{"compound": "aqueous conversion of [Mg(H3SiO4)(H2O)5]⁺ (octahedral, singlet, ligand bound by 1 O, protonated at O ×3) to [Mg(H3SiO4)(H2O)4]⁺ (trigonal bipyramidal, singlet, ligand bound by 1 O, protonated at O ×3)", "system": "balanced by liquid water; ligand, in any protonation state: silicate", "method": "ωB97M-V/SMD//B3LYP-D4 with no outer waters", "remark": "not checked against measurements", "standard Gibbs free energy change at 25 °C [kJ mol⁻¹]": 3.7}
{"compound": "aqueous conversion of [In(C6H5O2)(H2O)5]²⁺ (octahedral, singlet, ligand bound by 1 phenolic O, protonated at phenolic O) to [In(C6H5O2)(H2O)6]²⁺ (pentagonal bipyramidal, singlet, ligand bound by 1 phenolic O, protonated at phenolic O)", "system": "balanced by liquid water; ligand, in any protonation state: catecholate", "method": "ωB97M-V/SMD//B3LYP-D4 with 12 explicit outer waters and a learned potential's vibrations", "remark": "not checked against measurements; unsure by about 10 kJ/mol", "standard Gibbs free energy change at 25 °C [kJ mol⁻¹]": 44.0}
{"compound": "aqueous conversion of [Si(C6H6O7)(OH)2(H2O)] (trigonal bipyramidal, singlet, ligand bound by 1 alcohol O and 1 carboxyl O, protonated at carboxyl O ×2) to [Si(C6H6O7)(OH)2] (tetrahedral, singlet, ligand bound by 1 alcohol O and 1 carboxyl O, protonated at carboxyl O ×2)", "system": "balanced by liquid water; ligand, in any protonation state: citrate", "method": "r²SCAN-D4/SMD//B3LYP-D4 with no outer waters", "remark": "not checked against measurements", "standard Gibbs free energy change at 25 °C [kJ mol⁻¹]": -14.8}
{"compound": "aqueous conversion of [Ga(C6H6O7)(H2O)4]⁺ (octahedral, singlet, ligand bound by 1 alcohol O and 1 carboxyl O, protonated at carboxyl O ×2) to [Ga(C6H7O7)(OH)(H2O)3]⁺ (octahedral, singlet, ligand bound by 1 alcohol OH and 1 carboxyl O, protonated at carboxyl O ×2 and coordinated alcohol O)", "system": "balanced by liquid water; ligand, in any protonation state: citrate", "method": "PBE0-D3(BJ)/SMD//B3LYP-D4 with no outer waters", "remark": "not checked against measurements", "standard Gibbs free energy change at 25 °C [kJ mol⁻¹]": 14.9}
{"compound": "the aqueous conversion of [CeF2(OH)(H2O)2] (distorted trigonal bipyramidal, doublet) to [CeF2(OH)(H2O)3] (octahedral, doublet)", "system": "balanced by liquid water", "method": "ωB97M-V/SMD//B3LYP-D4 with no outer waters", "remark": "not checked against measurements", "standard Gibbs free energy change at 25 °C [kJ mol⁻¹]": 2.9}
{"compound": "aqueous conversion of [Ge(C6H4O2)(OH)2(H2O)] (trigonal bipyramidal, singlet, ligand bound by 2 phenolic O) to [Ge(C6H5O2)(OH)3] (tetrahedral, singlet, ligand bound by 1 phenolic O, protonated at phenolic O)", "system": "balanced by liquid water; ligand, in any protonation state: catecholate", "method": "ωB97M-V/SMD//B3LYP-D4 with 12 explicit outer waters and a learned potential's vibrations", "remark": "not checked against measurements; unsure by about 10 kJ/mol", "standard Gibbs free energy change at 25 °C [kJ mol⁻¹]": 17.0}
{"compound": "the aqueous conversion of [Zn(C3H4N2)(H2O)5]²⁺ (octahedral, singlet, ligand bound by 1 ring N, protonated at ring N) to [Zn(C3H4N2)(H2O)4]²⁺ (trigonal bipyramidal, singlet, ligand bound by 1 ring N, protonated at ring N)", "system": "balanced by liquid water; ligand, in any protonation state: pyrazole", "method": "LC-ωPBE-D3(BJ)/SMD//B3LYP-D4 with no outer waters", "remark": "not checked against measurements", "standard Gibbs free energy change at 25 °C [kJ mol⁻¹]": 4.9}
{"compound": "the aqueous conversion of [B(C3H3O4)(OH)2(H2O)] (tetrahedral, singlet, ligand bound by 1 carboxyl O, protonated at carboxyl O) to [B(C3H3O4)(OH)2] (trigonal planar, singlet, ligand bound by 1 carboxyl O, protonated at carboxyl O)", "system": "balanced by liquid water; ligand, in any protonation state: malonate", "method": "r²SCAN-D4/SMD//B3LYP-D4 with no outer waters", "remark": "not checked against measurements", "standard Gibbs free energy change at 25 °C [kJ mol⁻¹]": -9.6}